Calculated properties

formula  space group  theory  energy of formation [eV per atom]
CaEu₂Ag₃Pb₃  No. 187  r2SCAN meta-GGA  -0.49
WFeRuZn  F-43m  r2SCAN meta-GGA  0.04
CuGaCrO₄  No. 20  r2SCAN+U  -1.84
RhIn₂Sn  No. 63  r2SCAN meta-GGA  -0.27
CaYAuSi₃  No. 69  r2SCAN meta-GGA  -0.76
Mg₂PdZn₆  No. 12  r2SCAN meta-GGA  -0.22
CuZnGa₆  No. 12  r2SCAN meta-GGA  0.03
PdPaS3  P21/c  r2SCAN meta-GGA  -1.28
Ca₆MgIn₃  No. 11  r2SCAN meta-GGA  -0.38
Sc₈Ge₃Te₄S  No. 166  r2SCAN meta-GGA  -1.33
K₃LuV₂O₈  No. 11  r2SCAN meta-GGA  -2.80
Ni₂CuGa₂  No. 127  r2SCAN meta-GGA  -0.23
Sc₃Se₃S  No. 214  r2SCAN meta-GGA  -2.00
K₂AgGeCl₅  No. 36  r2SCAN+rVV10  -1.45
A15 Ta₃Ge  No. 223  r2SCAN meta-GGA  -0.20
Fr₂NaPuCl₆  No. 225  r2SCAN+U  -2.35